Computed values

| crystal | space group | system | functional | remark | result |
|---|---|---|---|---|---|
| C5Hf2Nb2Ti | R3m | W_{Ti}, 1 in every 4 substituted | HSE | - | substitution energy 1.8 eV |
| CdMg3Te4 | Pmm2 | - | HSE | - | directionally averaged hole effective mass (harmonic mean) 0.386 m₀ |
| Al2Cu2Ni | - | slab cut parallel to the (0001) plane, thickness ≈ 10 Å, indices referred to the ordered cell, Mg substituted for the outermost Al | HSE12s | doubtful | largest single-site spin moment (m_max) 1.352 μ_B |
| H2O13Ti6 | C2/m | neutral Va_{Ti} (site 2 of 3), vs. pure elements, 42 atoms/cell | HSE | doubtful: the cell isn't fully relaxed | E_f 16.1 eV |
| CoO4V(100) slab | C2/m | slab thickness = 5.5 Å | PET-OMat-S (machine-learned potential) | - | specific surface energy 0.6 J/m2 |
| CdMgSe3Zn | P3m1 | - | r²SCAN | - | lattice constant a 4.178 Å; unit-cell parameter c 10.28 Å |
| rhombohedral perovskite potassium niobate | - | H_{O}, 1 in every 21 substituted | MACE-MPA-0 (machine-learned potential) | - | substitution energy 3.7 eV |
| Ga6AlAs4Sb3 | P1 | P substituting for As (site 2 of 4), 1 in 8 | BEEF-vdW | doubtful: it includes the strain energy of another functional's geometry | substitution energy 0.0 eV |